Within r2SCAN, the recoil ejection of F from the surface of Si(100)-(2×1), with one OH and one H on each dimer, and every OH on the same side of the row, then modified (OH replaced by F: 3.4 per nm²) (kick along the outward normal to the F atom, which has 1 F-Si bond to the surface and is outermost, 1.18 nm² cell at 0 K) is found to have an initial length of the F–Si bond to the surface of 1.62 Å and a Bader partial charge on the recoil fluorine atom before it is kicked of -0.86 e. The recoil ejection of F from the surface of rearranged form of amorphous SiO2 with OH, then modified (added HF: 0.7 per nm²) (kick along the outward normal to the F atom, which has 1 F-Si bond to the surface and lies 1.47 Å below the highest atom, 1.45 nm² cell at 0 K) was studied in r2SCAN (remark: a learned potential made the glass), where its initial length of the F–Si bond to the surface equals 1.59 Å, its Bader partial charge on the recoil fluorine atom before it is kicked equals -0.84 e and its average Bader charge on the bonded Si neighbours prior to recoil equals 3.24 e.